Crystal; Case; Functional; Remark; Zn 2p3/2 core-level binding energy (CLBE, from the surface's pre-adsorption vacuum level, aligned to one measured peak) [eV]
hydroxylated wurtzite ZnO(0001), with 5.6 bridging OH per nm²; "surface Zn atom (bonded to 3 O, and to C of the adsorbate; 1.0 Å below the adsorbate-free surface's top heavy atom) beside reacted AlEt3 (split into C4H10Al (on O) and C2H5 (on Zn)), coverage 0.92 per nm²"; PBEsol ΔSCF on r²SCAN+rVV10 geometries; "its lab check passed, but had no case like this; the slab has an unscreened polarization field; the slab's own field lowers the top's lines by roughly 0.2 eV against the substrate's; its calibration, in a metal, may not carry over; other products may be lower"; 1023.78